Q: What does DFT (r2SCAN) give for v_{Hf}⁰ in HfNbCSn (space group No. 164) (simulation box of 32 atoms)?
A: The average displacement of first-nearest-neighbor atoms away from the defect site is 0.100 Å and the displacement d_max of the most displaced host atom is 0.100 Å.

Task: estimate the hybrid DFT (HSE06) result for a thin (010)-oriented layer of Pd6Cu5Ge (approximately 13 Å thick, indexed in the ordered unit cell, with Ni on the outermost Cu sites).
Answer: net magnetization 0.2 μ_B/atom

Q: What does HSE06+D3 give for InGa2Se3 (space group No. 12)?
A: The computed band-gap energy is 1.9 eV.

Task: estimate the SOGGA result for v_{Rh}⁰ (next to 2 Co and 10 Rh) in Rh7Co2 (space group No. 162) (Rh-rich environment, 27 atoms per supercell) (remark: not the ground state; doubtful: it includes the strain energy of another functional's geometry).
Answer: formation energy E_f 2.7 eV

Task: estimate the DFT (PBEsol) result for LiCu3TiTe4 (space group No. 215).
Answer: photon energy at which the absorption coefficient reaches 10 μm⁻¹ 1.624 eV, 589 nm reflectivity 46.53 %, n at 589 nm 3.614, extinction coefficient κ (λ = 589 nm) 2.397, n at 193 nm 1.905 and extinction coefficient κ (λ = 193 nm) 1.871

Q: What does DFT (r2SCAN) give for Pt8PdCu2 (space group No. 12)?
A: The shortest interatomic distance is 2.653 Å.

Task: estimate the hybrid DFT (HSE06) result for v_{Pd}⁰ (site 1 of 2) in Zr2Pd3Te10 (space group No. 2) (simulation box of 30 atoms).
Answer: density of electronic states g(E) within roughly 0.4 eV on either side of the Fermi level 0.337 states/eV per atom

Q: What does DFT (PBEsol) give for Tl2ZnSiTe4 (space group No. 121) (remark: without LO-TO splitting)?
A: The top zone-centre optical mode is 335 cm⁻¹.

Q: What does DFT (r2SCAN) give for the (101) surface of PtAl4Ge (space group P4/mmm) (10.3 Å film)?
A: The γ_surf is 1.0 J/m².

Task: estimate the PET-OMat-S (machine-learned potential) result for Pt_{Si} in FeB-type titanium monosilicide (space group No. 62) (1/16 substitution).
Answer: ΔE_sub 0.3 eV

Task: estimate the WC result for Li5CuO4 (space group No. 12).
Answer: effective mass of electrons 1.11 m₀

Task: estimate the hybrid DFT (HSE06) result for the CuIrS2 (100) surface (space group No. 10) (11.8 Å thick).
Answer: computed lowest direct band-gap energy E_dir 1.653 eV

Q: What does DFT (PBEsol) give for the (11-20) surface of CuZnOS (space group P3m1) (10.0 Å film)?
A: The γ_surf is 0.6 J/m².

Task: estimate the DFT (PBEsol) result for Ti4SiC2S (space group No. 38).
Answer: density of electronic states g(E) within roughly 0.4 eV on either side of the Fermi level 0.341 states/eV per atom

Task: estimate the DFT (r2SCAN) result for Pb_{Bi} in BiTlF6 (space group No. 148) (1/4 substitution).
Answer: cell length a 5.391 Å, c-axis length 16.09 Å, mean distance between the dopant and its 6 nearest neighbours 2.245 Å and per-atom volume change ΔV/V0 -0.800 %

Task: estimate the HISS result for Ca_{Ba} (14-fold site) in Ba5SnGe2 (space group No. 69) (1/20 substitution).
Answer: density of electronic states g(E) within roughly 0.4 eV on either side of the Fermi level 0.215 states/eV per atom

Task: estimate the DFT (PBEsol) result for a neutral In vacancy in YSc3In2N6 (space group P-3m1) (36-atom cell) (remark: doubtful: the moment doesn't fit the electron count, so bands are partly filled on this k-mesh).
Answer: total spin magnetic moment of the cell 1.79 Bohr magnetons and largest local magnetic moment (spin contribution) 0.237 Bohr magnetons

Q: What does DFT (r2SCAN) give for RaWF6 (space group No. 166)?
A: The cell length a is 7.854 Å and the c-axis length is 7.045 Å.

Q: What does DFT (PBEsol) give for Pb_{Bi} in Sr4GaBi (space group No. 15) (1/4 substitution)?
A: The density of electronic states g(E) within roughly 0.4 eV on either side of the Fermi level is 0.774 states/eV per atom.

Q: What does r2SCAN+D3(BJ) give for Ga substituting for Hg in MgHgZn2Te4 (space group I-4) (1 in 4) (remark: doubtful)?
A: The total spin magnetic moment of the cell is 0.500 Bohr magnetons and the largest local magnetic moment (spin contribution) is 0.135 Bohr magnetons.

Task: estimate the hybrid DFT (HSE06) result for a neutral O interstitial in CaRuO4 (space group I41) (24-atom cell, from the pure elements) (remark: doubtful).
Answer: formation energy E_f 1.2 eV

Q: What does DFT (r2SCAN) give for Nb_{Sn}⁰ (10-fold site) in NbSn5 (space group No. 51) (Sn-rich environment, 24 atoms per supercell)?
A: The formation energy E_f is -0.4 eV.

Task: estimate the SG4 result for the Sr2PdAl (11-20) surface (space group No. 160) (13.1 Å thick).
Answer: computed band-gap energy 0.0 eV

Q: What does HISS give for the PtNi3Al4 (100) surface (space group No. 139) (10.3 Å thick) (remark: doubtful: it includes the strain energy of another functional's geometry)?
A: The γ_surf is 1.7 J/m².